## IrRh2Ni (I4/mmm, tetragonal)
r²SCAN + SOC results
magnetic anisotropy constant: 1.52 MJ/m³
magnetic anisotropy energy: 0.50 meV per magnetic atom

## Fr2PoBr6 (Fm-3m)
r²SCAN+rVV10 results
volume: 37.4 Å³ per atom

## Bi2AuBa (Cmcm, orthorhombic)
r²SCAN+rVV10 results
mean interband ε2 from 800 to 2500 nm: 16

## Rb4Cd2PbGe (Amm2)
DFT (r2SCAN) results
formation energy: -0.22 eV per atom

## PtNb5Ta6 (Immm, orthorhombic)
DFT (r2SCAN) results
interband ε2 (0.5 eV): 100
interband ε2 (0.75 eV): 57
interband ε2 (1 eV): 42
interband ε2 (1.25 eV): 37
interband ε2 (1.5 eV): 29
interband ε2 (2 eV): 21

## Sn3VHf4 (I4/mcm, tetragonal)
DFT (r2SCAN) results
formation energy: -0.35 eV per atom

## Ga4RhFeY2 (Amm2, orthorhombic)
DFT (r2SCAN) results
electrons per atom (filled shells, Y 4d): 2.1
band centre from the Fermi level (filled shells, Y 4d): -2.41 eV
electrons per atom (filled shells, Fe 3d): 6.6
band centre from the Fermi level (filled shells, Fe 3d): -2.71 eV
electrons per atom (filled shells, Rh 4d): 8.4
band centre from the Fermi level (filled shells, Rh 4d): -2.46 eV

## Y8GeAs3Se4 (R-3m, rhombohedral)
DFT (r2SCAN) results
permittivity at 633 nm (ε1): 5.4
permittivity at 633 nm (ε2): 5.2